Simulation summary

At the DFT-r2SCAN level, Lu3Re5Si (space group C2/m) shows a volume of 17.6 Å³ per atom.
At the DFT-r2SCAN level, K3(BH4)(B12H12) (space group R3) shows a volume of 10.1 Å³ per atom.